Simulation summary

Q: What does r2SCAN+rVV10 on rev-vdW-DF2 geometries give for an ordered monolayer of the phosphonic acid C6H6F9O3P (R-PO(OH)2 → RPO3H* + ½ H2, R = 1H,1H,2H,2H-perfluorohexyl) on adsorbate-free Cu(111) surface (3.04 molecules per nm², 1 per cell) (remark: this kind of calculation missed its lab check; such changes were mostly too negative)?
A: The Φ_coated − Φ_uncoated is 0.34 eV.

Task: estimate the BEEF-vdW on rev-vdW-DF2 geometries result for an ordered monolayer of the amine C18H39N (R-NH2 → RNH2*, R = octadecyl) on bare α-Al2O3(0001) slab (3.41 molecules per nm², 2 per cell) (remark: this kind of calculation missed its lab check; such changes were mostly too negative).
Answer: work function change upon coating (vacuum level shift, no band bending) -2.08 eV

Task: estimate the r2SCAN+rVV10 on rev-vdW-DF2 geometries result for an ordered monolayer of the phosphonic acid C4H11O3P (R-PO(OH)2 → RPO3* + H2, R = butyl) on bare TiN(100) surface (4.48 molecules per nm², 2 per cell) (remark: this kind of calculation missed its lab check; such changes were mostly too negative).
Answer: Φ_coated − Φ_uncoated 2.06 eV

Task: estimate the BEEF-vdW on rev-vdW-DF2 geometries result for an ordered monolayer of the sulfonic acid C12H26O3S (R-SO3H → RSO3* + ½ H2, R = dodecyl) on adsorbate-free W(110) surface (4.72 molecules per nm², 1 per cell) (remark: this kind of calculation missed its lab check; such changes were mostly too negative).
Answer: Φ_coated − Φ_uncoated -3.34 eV